DFT results

According to rev-vdW-DF2, HfCrS2Te2 (space group P2/m) has a theoretical band gap of 0.00 eV.
According to HSE06, ScAgSe2 (space group P-3m1) has a lattice constant a of 3.895 Å, a lattice constant c of 6.674 Å, a density of 5.885 g/cm³, a mean distance to the nearest neighbour of 2.761 Å and a shortest distance between two atoms of 2.720 Å. Measurements on ScAgSe2 (orthorhombic, AgErSe2 type, P212121) find a density of 5.33 g/cm³ (X-ray density).